## Cu(100) (clean surface), surface Cu atom (bonded to 8 Cu, and to O of the adsorbate; 0.1 Å above the adsorbate-free surface's top heavy atom) beside intact adsorbed EtOH, coverage = 0.99/nm2
r²SCAN on r²SCAN+rVV10 geometries results
ground-state q_Bader(Cu): 0.17 e
Bader charge on Cu in the core-hole state, including the charge of the hole: 0.65 e